Compound  System  Method  Remark  F 1s core ionization energy (relative to the vacuum level of the surface with no adsorbate, calibrated using one experimental peak) [eV]
fluorinated monoclinic HfO2(-111) with a surface F density of 18.3 × 10¹⁴ cm⁻²  F atom (bonded to Hf of the surface) of intact adsorbed ClF3, surface coverage 0.76 nm⁻²  HSE06 ΔSCF on r2SCAN+rVV10 geometries  its lab check passed, but had no case like this; the surface is metastable, as it has a lower form; partly dissociated, with a bond stretched by over 18%; a bond of the surface opens  691.61